Simulation summary

Compound  Case  Functional  Remark  Result
interstitially incorporated Si in amorphous Ta40W35Si25  relaxed from the largest voids, mean over sites  DFT (r2SCAN)  this method missed its lab check; a learned potential made the glass; the glass settled further at some sites; single hops understate the barrier to diffusion  barrier of the easiest single hop 1.12 eV; solution energy at the easiest hop's saddle (against bulk Si) 1.20 eV
an extra Pt atom in amorphous NbN  relaxed from the largest voids, mean over sites  DFT (r2SCAN)  this method missed its lab check; a learned potential made the glass; other atoms move most in some hops; the glass settled further at some sites; some hops don't start from their lowest state; single hops understate the barrier to diffusion  barrier of the easiest single hop 1.71 eV; solution energy at the easiest hop's saddle (against bulk Pt) 2.35 eV
interstitially incorporated Ag in amorphous Ru72B28  relaxed from the largest voids, mean over sites  DFT (r2SCAN)  this method missed its lab check; a learned potential made the glass; single hops understate the barrier to diffusion  barrier of the easiest single hop 2.12 eV
interstitially incorporated La in amorphous W39Si23N38  relaxed from the largest voids, mean over sites  DFT (r2SCAN)  this method missed its lab check; a learned potential made the glass; the glass settled further at some sites; some hops end in hardly any well; single hops understate the barrier to diffusion  barrier of the easiest single hop 3.81 eV
interstitially incorporated Na in amorphous Ta4N  relaxed from the largest voids, mean over sites  RPBE on r2SCAN geometries  the same calculation in r2SCAN missed its lab check; a learned potential made the glass; single hops understate the barrier to diffusion  barrier of the easiest single hop 1.92 eV; solution energy at the easiest hop's saddle (against bulk Na) 4.54 eV
an extra Bi atom in amorphous Ru70Ta30  relaxed from the largest voids, mean over sites  PBEsol on r2SCAN geometries  the same calculation in r2SCAN missed its lab check; a learned potential made the glass; single hops understate the barrier to diffusion  barrier of the easiest single hop 1.71 eV
interstitially incorporated Ta in amorphous Ru72B28  relaxed from the largest voids, mean over sites  DFT (r2SCAN)  this method missed its lab check; a learned potential made the glass; other atoms move most in some hops; some hops end in hardly any well; single hops understate the barrier to diffusion  barrier of the easiest single hop 2.20 eV
an extra Sn atom in amorphous Ru72B28  relaxed from the largest voids, mean over sites  PBEsol on r2SCAN geometries  the same calculation in r2SCAN missed its lab check; a learned potential made the glass; other atoms move most in some hops; single hops understate the barrier to diffusion  barrier of the easiest single hop 2.42 eV
interstitially incorporated Bi in amorphous Ru50Ta50  relaxed from the largest voids, mean over sites  PBEsol on r2SCAN geometries  the same calculation in r2SCAN missed its lab check; a learned potential made the glass; some hops don't start from their lowest state; single hops understate the barrier to diffusion  barrier of the easiest single hop 1.00 eV
interstitially incorporated Pt in amorphous Ta4N  relaxed from the largest voids, mean over sites  DFT (r2SCAN)  this method missed its lab check; a learned potential made the glass; single hops understate the barrier to diffusion  barrier of the easiest single hop 2.60 eV; solution energy at the easiest hop's saddle (against bulk Pt) 0.83 eV
interstitially incorporated Pt in amorphous WSi2  relaxed from the largest voids, mean over sites  PBEsol on r2SCAN geometries  the same calculation in r2SCAN missed its lab check; a learned potential made the glass; single hops understate the barrier to diffusion  barrier of the easiest single hop 1.13 eV; solution energy at the easiest hop's saddle (against bulk Pt) -0.36 eV
interstitially incorporated Hf in amorphous TiN  relaxed from the largest voids, mean over sites  DFT (r2SCAN)  this method missed its lab check; a learned potential made the glass; single hops understate the barrier to diffusion  barrier of the easiest single hop 1.76 eV